Computed values

Crystal; System; Functional; Remark; Q_Bader of Zn (ground state) [e]; Q_Bader of Zn (final state, incl. core-hole charge) [e]; Core-hole-induced increase in the adsorbate's Bader electron count (overestimates CT)
pristine β-Si3N4(10-10); Zn atom (bonded to 2 C, and to 2 N of the surface) of intact adsorbed ZnEt2, coverage 0.76 per nm²; r2SCAN on r2SCAN+rVV10 geometries; at best metastable, as a reacted form is lower; 0.97; 1.52; 0.26